At the PET-OMAD-S (machine-learned potential) level, the GaAl2P3(100) surface in #119 (7.8 Å thin film) shows a surface energy per unit area of 0.97 J/m2.
At the PBEsol level, the PtPdSi2(100) surface in #31 (3.6 Å thin film) (remark: doubtful: it includes the strain energy of another functional's geometry) shows a surface energy per unit area of 1.42 J/m2.
According to PBEsol, the ordered Zr0.5Ti0.5Si(100) surface in #31 (7.5 Å thin film) (remark: doubtful: it includes the strain energy of another functional's geometry) has a surface energy per unit area of 2.06 J/m2.
According to PBE+D3, the cinnabar cadmium(II) telluride(10-10) surface (17.0 Å thin film) (remark: doubtful: it includes the strain energy of another functional's geometry) has a surface energy per unit area of 0.74 J/m2.